We ran DFT (PBEsol) on the Ge_Al defect in MoSi2-type Al2Os (biaxial ε∥ = -1.6% on (001), doping level 1/32) and found that its computed widest gap near the Fermi level is 0.370 eV and its computed gap between filled and empty levels is 0.000 eV. We ran PET-MAD-S 1.6 (machine-learned potential) on diamond-cubic Ge in Fd-3m and found that its bulk modulus is 60 GPa. Experimentally, Ge (Fd-3m) has a bulk modulus of 77.8 GPa. When an ordered Cd0.5Zn0.5O(11-20) slab in R3m (film 3.4 angstroms in thickness) is calculated with DFT (PBE), the electron affinity is 3.9 eV. We ran DFT (PBE) on the (110) surface of PdPtS2 in Pmm2 (15.1 Å film) and found that its ionization energy is 5.3 eV. We ran optB88-vdW on a NiPd2IrGe2(0 0 1) slab in P-4m2 (film 6.4 angstroms in thickness) and found that its density of states within about 0.2 eV of the Fermi level is 0.663 states/eV per atom. When the (110) surface of L10 PdNi in P4/mmm (7.5 Å film) is calculated with DFT (PBEsol), the mean distance to the nearest neighbour is 2.528 Å, the distance between the film's outermost nuclei is 5.726 Å and the shortest distance between two atoms is 2.486 Å. We ran PBE+D3(BJ) on Si4C2SnGe in Pm and found that its electron effective mass is 0.33 electron masses. When a Sn8AuPd(0 1 0) slab in C222 (film 17.3 angstroms in thickness) is calculated with optB88-vdW (remark: doubtful: it includes the strain energy of another functional's geometry), the surface energy is 0.6 J/m². When Sb substituting for Zn in defect chalcopyrite ZnGa2S4 in I-4 (1 in 5) is calculated with DFT-LDA (remark: doubtful: it includes the strain energy of another functional's geometry), the substitution energy is 3.7 eV. When an AlAg(0 0 1) slab in I41/amd (film 10.5 angstroms in thickness) is calculated with PET-OMat-S (machine-learned potential), the surface energy is 0.9 J/m². When an antifluorite Li2S(1 1 1) slab in Fm-3m (film 9.9 angstroms in thickness) is calculated with HSE03, the computed smallest direct gap is 4.192 eV. We ran HSE06@PBE on a 2D form of BiSb3Se2Te4 in Cm (2L) (remark: doubtful) and found that its ionization energy is 4.9 eV. We ran DFT (PBEsol) on the (11-20) surface of MgPb3 in P-6m2 (7.0 Å film) (remark: doubtful: it includes the strain energy of another functional's geometry) and found that its surface energy is 0.4 J/m². We ran rSCAN on beta-PbF2 and found that its computed smallest direct gap is 4.985 eV. In the lab, PbF2 (Fm-3m) shows a band gap of 5.0 eV (CaF2 type, approximate). We ran DFT-LDA on the neutral v_Ti defect (site 1 of 2) in Ti2LaKO6 in Cm (pure-element reservoirs, 30-atom supercell) (remark: doubtful: it includes the strain energy of another functional's geometry) and found that its formation energy is 15.3 eV. When a 2D form of BiSb3S3Te3 in Cm (1-layer slab) is calculated with HSE06@PBE (remark: doubtful), the ionization energy is 6.0 eV. When an ordered Ta0.5Nb0.5(1 1 0) slab in Pm-3m (film 9.3 angstroms in thickness) is calculated with RPBE, the density of states within about 0.2 eV of the Fermi level is 1.246 states/eV per atom. We ran DFT (PBE) on SnZn2GeO6 in R3 (remark: doubtful: it includes the strain energy of another functional's geometry) and found that its formation energy is -1.5 eV per atom. When a beta-ZrSi(0 1 0) slab (film 14.8 angstroms in thickness) is calculated with DFT (PBEsol), the surface energy is 2.2 J/m². We ran DFT (PBE) on a GeNiSi(1 1 0) slab in F-43m (film 4.0 angstroms in thickness) and found that its mean distance to the nearest neighbour is 2.342 Å, its distance between the film's outermost nuclei is 2.249 Å and its shortest distance between two atoms is 2.293 Å. When a neutral Hf vacancy in HfGeO4 in C2/c (24-atom cell, from the pure elements) is calculated with DFT-LDA (remark: doubtful: it includes the strain energy of another functional's geometry), the formation energy is 16.1 eV. When a neutral Na vacancy (site 3 of 4) in Na6AsPS8 in P-4 (32-atom cell, from the pure elements) is calculated with PET-OMat-S (machine-learned potential), the formation energy is 2.6 eV. When Al2AgCo in P4mm is calculated with DFT (PBEsol), the magnetic moment is 0.2 μB per atom. When TiZrHf2O8 in I-42m is calculated with DFT (PBE), the lattice constant a is 5.045 Å, the lattice constant c is 10.51 Å, the density is 7.745 g/cm³, the mean distance to the nearest neighbour is 1.983 Å and the mean distance from Hf to its 4 nearest neighbours is 2.047 Å.